DFT results

r2SCAN+rVV10 gives a single Ag adatom on Ir(111) with both in-plane lattice constants reduced by 1.5% a distance to the nearest Ir atom (at its lowest site) of 2.72 Å, a height above the clean surface's outermost atom (at its lowest site) of 2.23 Å, a Bader charge (at its lowest site) of 0.26 e, a magnitude of its Hirshfeld spin moment (at its lowest site) of 0.00 μB and an energy in the hcp hollow less that in the fcc hollow of 0.034 eV.